Ag2BeSnS4 in I-4 (carriers: electrons) was studied in PBEsol, with HSE06's band energies, where its share of electron resistivity from LA and TA phonon scattering (nearest 5%) equals 5 % and its HSE06 electron DOS effective mass equals 0.23 m₀.